chalcopyrite CuBS$_{2}$, (100) biaxial strain, ε = +0.8% by DFT-PBEsol -> average volume per atom 14 Å³ per atom